DFT results

Q: What does PBEsol give for wurtzite aluminium arsenide [No. 186]?
A: The Hill shear modulus is 37.84 GPa, the Hill Young's modulus E_H is 96.67 GPa, the elastic stiffness coefficient c11 is 128.2 GPa, the elastic stiffness coefficient c12 is 50.62 GPa and the elastic stiffness coefficient c13 is 36.73 GPa.
In the lab, AlAs (F-43m) shows a shear modulus of 42.4 GPa and a Young's modulus of 116 GPa.

Q: What does PBEsol give for zinc-blende CdS [F-43m]?
A: The Hill shear modulus is 17.74 GPa, the Hill Young's modulus E_H is 48.56 GPa, the elastic stiffness coefficient c11 is 74.42 GPa, the elastic stiffness coefficient c12 is 55.08 GPa and the elastic stiffness coefficient c44 is 26.61 GPa.
Experiment gives CdS (hexagonal, P63mc) a shear modulus of 15 GPa (293 K, polycrystal average from single-crystal data) and a Young's modulus of 42 GPa (polycrystal, 293 K).

Task: estimate the PET-OMAD-S (machine-learned potential) result for orthorhombic ZrVRe intermetallic [No. 74].
Answer: Hill shear modulus 43.38 GPa, Hill Young's modulus E_H 120.5 GPa, VRH Poisson's ratio 0.388, polycrystalline longitudinal sound velocity 4.654 km s⁻¹, shear sound speed (polycrystalline) 1.988 km s⁻¹ and Debye temperature derived from elastic moduli 262.4 K

Task: estimate the rigid-ion Morse (force field) result for orthorhombic zinc metasilicate [No. 62].
Answer: Hill shear modulus 117.1 GPa, Hill Young's modulus E_H 302.7 GPa, E − E(Cm) -53.38 meV/atom, VRH Poisson's ratio 0.292, polycrystalline longitudinal sound velocity 8.525 km s⁻¹ and shear sound speed (polycrystalline) 4.621 km s⁻¹

Task: estimate the SevenNet-l3i5+D3(BJ) (machine-learned potential) result for trigonal AgCuI2 (silver copper iodide) [No. 156].
Answer: Hill shear modulus 6.77 GPa, Hill Young's modulus E_H 19.10 GPa, elastic stiffness coefficient c11 43.50 GPa, elastic stiffness coefficient c12 30.82 GPa, elastic stiffness coefficient c13 28.22 GPa and elastic stiffness coefficient c33 63.61 GPa

Q: What does PET-OMat-S+D3(BJ) (machine-learned potential) give for hexagonal La2SSe2 [No. 187]?
A: The Hill shear modulus is 11.21 GPa, the Hill Young's modulus E_H is 31.30 GPa, the elastic stiffness coefficient c11 is 76.31 GPa, the elastic stiffness coefficient c12 is 66.51 GPa, the elastic stiffness coefficient c13 is 11.91 GPa and the elastic stiffness coefficient c33 is 118.9 GPa.

Task: estimate the PET-OMat-S (machine-learned potential) result for rhombohedral TaSi4C5 [No. 160].
Answer: Hill shear modulus 119.2 GPa, Hill Young's modulus E_H 298.6 GPa, elastic stiffness coefficient c11 412.0 GPa, elastic stiffness coefficient c12 95.77 GPa, elastic stiffness coefficient c13 82.73 GPa and elastic stiffness coefficient c33 461.1 GPa

Task: estimate the r2SCAN result for tetragonal ordered AlP0.5As0.5 [No. 115].
Answer: Hill shear modulus 48.23 GPa, Hill Young's modulus E_H 121.2 GPa, elastic stiffness coefficient c11 157.1 GPa, elastic stiffness coefficient c12 31.55 GPa and elastic stiffness coefficient c13 61.09 GPa

Task: estimate the PET-MAD-S 1.6 (machine-learned potential) result for rhombohedral LiBiCl6 (lithium bismuth chloride) [No. 148].
Answer: Hill shear modulus 10.25 GPa, Hill Young's modulus E_H 25.19 GPa, elastic stiffness coefficient c11 26.16 GPa, elastic stiffness coefficient c12 5.80 GPa, elastic stiffness coefficient c13 10.34 GPa and elastic stiffness coefficient c33 37.55 GPa

Q: What does EAM (force field) give for tetragonal TiCo2Al2 intermetallic [No. 139]?
A: The Hill shear modulus is 34.45 GPa, the Hill Young's modulus E_H is 92.65 GPa, the elastic stiffness coefficient c11 is 172.6 GPa, the elastic stiffness coefficient c12 is 70.19 GPa, the elastic stiffness coefficient c13 is 92.55 GPa and the elastic stiffness coefficient c33 is 93.65 GPa.

Task: estimate the SevenNet-l3i5 (machine-learned potential) result for tetragonal Sn2CGe [No. 115].
Answer: Hill shear modulus 14.74 GPa, Hill Young's modulus E_H 41.38 GPa, elastic stiffness coefficient c11 81.01 GPa, elastic stiffness coefficient c12 65.11 GPa, elastic stiffness coefficient c13 63.47 GPa and elastic stiffness coefficient c33 103.8 GPa

Q: What does MACE-MPA-0 (machine-learned potential) give for monoclinic ordered Sn0.5Si0.5O2 [No. 4]?
A: The Hill shear modulus is 29.36 GPa, the Hill Young's modulus E_H is 67.19 GPa, the VRH Poisson's ratio is 0.144, the polycrystalline longitudinal sound velocity is 4.364 km s⁻¹, the shear sound speed (polycrystalline) is 2.814 km s⁻¹ and the Debye temperature derived from elastic moduli is 367.0 K.

Task: estimate the MACE-MPA-0 (machine-learned potential) result for rhombohedral Na3H6PO7 [No. 146].
Answer: Hill shear modulus 18.84 GPa, Hill Young's modulus E_H 49.33 GPa, elastic stiffness coefficient c11 68.12 GPa, elastic stiffness coefficient c12 27.61 GPa, elastic stiffness coefficient c13 26.63 GPa and elastic stiffness coefficient c33 92.63 GPa

Q: What does PET-MAD-S 1.6 (machine-learned potential) give for cubic yttrium(III) nitride [No. 225] (lattice parameters set to ScN values)?
A: The Hill shear modulus is 216.1 GPa, the Hill Young's modulus E_H is 550.9 GPa, the elastic stiffness coefficient c11 is 966.9 GPa, the elastic stiffness coefficient c12 is 128.7 GPa, the elastic stiffness coefficient c44 is 134.0 GPa and the VRH Poisson's ratio is 0.275.

Task: estimate the PET-OMat-S (machine-learned potential) result for orthorhombic ordered In0.75Ga0.25As0.25Sb0.75 [No. 25].
Answer: Hill shear modulus 21.65 GPa and Hill Young's modulus E_H 55.17 GPa

Q: What does PET-OMAD-S (machine-learned potential) give for monoclinic Ta4WC5 (tantalum tungsten carbide) [No. 12]?
A: The Hill shear modulus is 150.4 GPa and the Hill Young's modulus E_H is 388.9 GPa.